Computed values

Sn2EuBaO6 (P4/mmm, No. 123); DFT-PBEsol; ρ: 7.441 g/cm^3; average nearest-neighbor distance: 2.221 Å; lattice constant a: 5.820 Å; c-axis length: 4.102 Å; mean distance d_avg of the 6 nearest atoms from the Sn site: 2.056 Å
Al3Hf2C4 (P63/mmc, No. 194); MACE-MPA-0 (machine-learned potential); atomic volume: 11.9 Å³ per atom
Ir2La2I (P63/mmc, No. 194); r2SCAN+rVV10; N(E) within ~0.2 eV of EF: 0.664 states/eV per atom
ordered In0.5Ga0.5P0.5Sb0.5 (Pmm2, No. 25); DFT-PBEsol; bulk elastic modulus: 58 GPa
Al2PSb (R3m), +1% biaxial strain in the (0001) plane; DFT-PBEsol; computed band-gap energy: 0.32 eV
BiSbTe3, sheet; HSE03; computed band-gap energy: 1.03 eV
InAg5AsO6 (P312, No. 149); DFT-PBEsol; lattice constant a: 5.565 Å; c-axis length: 6.383 Å; ρ: 8.002 g/cm^3; average nearest-neighbor distance: 2.052 Å
2H-ScCuO2 (P63/mmc, No. 194); DFT-PBEsol (remark: without LO-TO splitting); top zone-centre optical mode: 740 cm-1
ZrPCl (P3m1, No. 156); PBE+D3(BJ); static relative permittivity: 21.6
GeBi2Te4, sheet; DFT-r2SCAN (remark: doubtful); IP: 5.40 eV
ZnAu2GeS4 (I-42m, No. 121); PET-MAD-S 1.6 (machine-learned potential); atomic volume: 21.0 Å³ per atom
geikielite (MgTiO3) (R-3); HSE03; computed band-gap energy: 4.95 eV; vs measured: band gap 3.7 eV (298 K)